DFT results

Calculations on the gas-phase ion-pair formation e⁻ + OsCl4 → OsCl3⁺ + Cl⁻ + e⁻ with PBE0-D3(BJ)//ωB97X-D3(BJ) (remark: not checked against measurements; a ground state's spin is unsure) yield a thermochemical reaction threshold ΔE(0 K) of 8.12 eV.
With LDA on r2SCAN+rVV10 geometries, we obtain for a vacuum-separated ZrO2 (111) slab containing 8 cation planes and constructed from the non-centrosymmetric orthorhombic structure (space group Pca2_1) (polar axis c, with 4 H2O taken up on each face per 46 Å² cell) (remark: not checked against measurements; includes the effect of the field from its faces' net charge) a surface excess energy per unit area relative to the parent crystal and gaseous H2O at 0 K, averaged over both sides of -0.506 J/m^2 and an excess energy over the bulk monoclinic (P21/c) polymorph and free H2O molecules at 0 K of -50.3 meV per cation.
Calculations on a pair of neutral Sr and Ir atoms in vacuum (lowest electronic state found, spin-unrestricted) with scalar-relativistic r2SCAN yield a net number of unpaired electrons at 0.35 Å of 3, a net number of unpaired electrons at 0.4 Å of 3, a net number of unpaired electrons at 0.45 Å of 1, a net number of unpaired electrons at 0.5 Å of 1, a net number of unpaired electrons at 0.6 Å of 1 and a net number of unpaired electrons at 0.7 Å of 1.
With LAK, we obtain for V5SiB2 T2 phase (r2SCAN structure) an areal ballistic conductance for transport normal to the (001) plane of 0.484 ×10¹⁵ S/m², an areal ballistic conductance for transport normal to the (100) plane of 0.432 ×10¹⁵ S/m², an areal ballistic conductance for transport normal to the (110) plane of 0.425 ×10¹⁵ S/m², an areal ballistic conductance for transport normal to the (101) plane of 0.438 ×10¹⁵ S/m² and an areal ballistic conductance for transport normal to the (111) plane of 0.437 ×10¹⁵ S/m².